Calculated properties

Q: What does DFT-PBE give for the (101) surface of ThCr2Si2-type BaRu2As2 (I4/mmm) (7.9 Å film)?
A: The density of states N(E) averaged over approximately E_F ± 0.2 eV is 0.933 states/eV per atom.

Task: estimate the DFT-r2SCAN result for Co3Ni2Pt2 (I4/mmm).
Answer: density of states N(E) averaged over approximately E_F ± 0.4 eV 0.987 states/eV per atom, degree of spin polarisation around E_F -68.12 % and largest atomic spin magnetic moment 2.066 Bohr magnetons